First-principles data

InO (I4/mmm), holes | r²SCAN + SOC | highest power factor over relaxation time (300 K) 16 ×10¹⁰ W/(m K² s) | highest power factor over relaxation time (600 K) 34 ×10¹⁰ W/(m K² s) | highest power factor over relaxation time (900 K) 52 ×10¹⁰ W/(m K² s)
RhSnTe (P21/c), holes | HSE06 + SOC | highest power factor over relaxation time (300 K) 18 ×10¹⁰ W/(m K² s) | highest power factor over relaxation time (600 K) 49 ×10¹⁰ W/(m K² s) | highest power factor over relaxation time (900 K) 76 ×10¹⁰ W/(m K² s)
monoclinic O33 Ta12 W1 (C2), holes | HSE06 + SOC (remark: The holes are so heavy that they may hop rather than move in bands, which the calculation assumes) | highest power factor over relaxation time (300 K) 3.1 ×10¹⁰ W/(m K² s) | highest power factor over relaxation time (600 K) 4.6 ×10¹⁰ W/(m K² s) | highest power factor over relaxation time (900 K) 5.2 ×10¹⁰ W/(m K² s)
LaY3O6 (C2), holes | HSE06 + SOC (remark: The holes are so heavy that they may hop rather than move in bands, which the calculation assumes) | highest power factor over relaxation time (300 K) 6.2 ×10¹⁰ W/(m K² s) | highest power factor over relaxation time (600 K) 8.4 ×10¹⁰ W/(m K² s) | highest power factor over relaxation time (900 K) 9.4 ×10¹⁰ W/(m K² s)
triclinic Ba3 O6 W1 (P-1), holes | r²SCAN + SOC | highest power factor over relaxation time (300 K) 9.5 ×10¹⁰ W/(m K² s) | highest power factor over relaxation time (600 K) 9.8 ×10¹⁰ W/(m K² s) | highest power factor over relaxation time (900 K) 10 ×10¹⁰ W/(m K² s)
trigonal Bi1 Ge1 Te3 (P-31m), n-type conduction | r²SCAN + SOC (remark: The undoped crystal's own electrons and holes change the coefficient by 10 μV/K or more up to 10¹⁸ per cm³ at 300 K, up to 10¹⁹ at 600 K and up to 10¹⁹ at 900 K, and the second set's often at heavier doping and lower temperature too. Those values hang on the gap, and on giving electrons and holes the same relaxation time. r2SCAN usually makes a gap too narrow. HSE06 gives these bands a gap of 0.08 eV) | highest power factor over relaxation time (300 K) 4.6 ×10¹⁰ W/(m K² s) | highest power factor over relaxation time (600 K) 16 ×10¹⁰ W/(m K² s) | highest power factor over relaxation time (900 K) 28 ×10¹⁰ W/(m K² s)
trigonal Al2 Mg2 Se3 Te2 (P-3m1), holes | r²SCAN + SOC | highest power factor over relaxation time (with a coefficient of at least 100 microvolt per K, 300 K) 4.7 ×10¹⁰ W/(m K² s)
trigonal Ga2 Mg2 Se5 (P-3m1), n-type conduction | HSE06 + SOC | highest power factor over relaxation time (300 K) 1.7 ×10¹⁰ W/(m K² s) | highest power factor over relaxation time (600 K) 4.6 ×10¹⁰ W/(m K² s) | highest power factor over relaxation time (900 K) 8.7 ×10¹⁰ W/(m K² s)
zavaritskite (BiOF) (P4/nmm), electrons | HSE06 + SOC | highest power factor over relaxation time (with a coefficient of at least 100 microvolt per K, 900 K) 17 ×10¹⁰ W/(m K² s)
monoclinic As1 Ir1 S4 (C2/m), n-type conduction | r²SCAN + SOC (remark: The undoped crystal's own electrons and holes change the coefficient by 10 μV/K or more up to 10¹⁹ per cm³ at 600 K and up to 10¹⁹ at 900 K, and the second set's often at heavier doping and lower temperature too. Those values hang on the gap, and on giving electrons and holes the same relaxation time. r2SCAN usually makes a gap too narrow. HSE06 gives these bands a gap of 0.91 eV) | highest power factor over relaxation time (300 K) 5.4 ×10¹⁰ W/(m K² s) | highest power factor over relaxation time (600 K) 16 ×10¹⁰ W/(m K² s) | highest power factor over relaxation time (900 K) 28 ×10¹⁰ W/(m K² s)
cubic Mg6 O8 Ti1 (Fm-3m), n-type conduction | r²SCAN + SOC | highest power factor over relaxation time (300 K) 24 ×10¹⁰ W/(m K² s) | highest power factor over relaxation time (600 K) 26 ×10¹⁰ W/(m K² s) | highest power factor over relaxation time (900 K) 23 ×10¹⁰ W/(m K² s)
half-Heusler ZrPdSn, holes | HSE06 + SOC | highest power factor over relaxation time (300 K) 11 ×10¹⁰ W/(m K² s) | highest power factor over relaxation time (600 K) 35 ×10¹⁰ W/(m K² s) | highest power factor over relaxation time (900 K) 62 ×10¹⁰ W/(m K² s)